compound	space group	system	theory	remark	result
Ge4SeS3	P-1	interstitial Si, an ordered alloy, in the growth that favours it most, with chemical potentials relative to the elements of -1.06 eV for Si	r2SCAN+rVV10 with HSE06 band edges	a lower state may be missing; not checked against measurements	formation energy with Fermi level at valence band top (charge -2) 4.73 eV; formation energy with Fermi level in mid gap 3.11 eV
amorphous mixed oxide of indium, gallium and zinc in the atomic proportions 1:4:1	-	Zn atom (bonded to 4 O; 3.74 Å from the defect) at an O vacancy (charge 0; the missing O was bonded to 1 Ga and 2 Zn; nearest metals Zn at 1.5 Å, Ga at 1.7 Å, Zn at 1.9 Å, Ga at 3.2 Å and In at 3.6 Å)	HSE06 on r2SCAN geometries	such values missed their lab check; a learned potential made the glass; includes a lasting rearrangement of the glass; the sign means little, as η is near 1	quadrupole coupling C_Q of ⁶⁷Zn -28.6 MHz
Ge–O bond cleavage in Ge(OH)₃-OGe(OH)₃ (a cluster model of GeO₂) by H₃PO₄ in aqueous solution	-	1 further explicit water, etchant at 1 mol/L, associative path	ωB97M-V/SMD//B3LYP-D4	this method missed its lab check	Gibbs energy of the reactant complex relative to the separated reactants (25 °C) -7.6 kJ/mol; Gibbs energy of the first transition state relative to the separated reactants (Ge-O forms and H transfer, 25 °C) 16.7 kJ/mol; Gibbs energy of the first intermediate relative to the separated reactants (adduct, 25 °C) 14.2 kJ/mol; Gibbs energy of the second intermediate relative to the separated reactants (adduct, 25 °C) 8.8 kJ/mol; Gibbs energy of the third transition state relative to the separated reactants (2 H transfers, 25 °C) 32.6 kJ/mol; Gibbs energy of the third intermediate relative to the separated reactants (adduct, 25 °C) 22.4 kJ/mol
gas-phase dissociation VCl3(OtBu)⁻ → VCl2(OtBu)⁻ + Cl	-	-	ωB97M-V//ωB97X-D3(BJ)	not checked against measurements	dissociation energy at 0 K 4.30 eV
the reaction AlH(CH3)2* → Al(CH3)2* + H* on Al-terminated γ-TiAl(110) precovered with 17.5 F per nm²	-	1.37 nm² cell	harmonic transition-state theory on optB88-vdW//rev-vdW-DF2	the same calculation in rev-vdW-DF2 missed its lab check on clean surfaces' barriers; the layer has a lower arrangement that the search missed; the barrier may be too high, as the path starts above the reactants' lowest state; the surface itself rearranges; the layer rearranges into a higher form than its reference, and a lower one may exist; the search may have missed a lower arrangement of the layer; may include a further rebuilding of the surface; any barrier to entering the layer is left out	log10 of the reaction probability per collision from the gas (300 °C, if the layer doesn't block it) -3.2
wurtzite AlN	P63mc	C on N's site next to Zn on Al's site, charge 0	r²SCAN	the ground state's spin is unsure	Bader charge of Al (one atom 4.0 Å from the defect's centre) 2.41 e
GaP	-	K_Ga defect	DD-RSH-CAM	not converged with the cell's size	transition level above valence band (0/-1) 1.00 eV; transition level below conduction band (0/-1) 1.31 eV
HfF₄ (1̄11) surface	-	ligand transfer F* + SiCl2(CH3)2 → Cl* + SiFCl(CH3)2, which hands Cl to a top Hf atom (originally bonded to 6 F), 1.78 nm² cell	r2SCAN+rVV10	this method missed its lab check on barriers; a more strongly bound state lies off this path	overall barrier (largest rise from any state to a later one, desorption included) 0.51 eV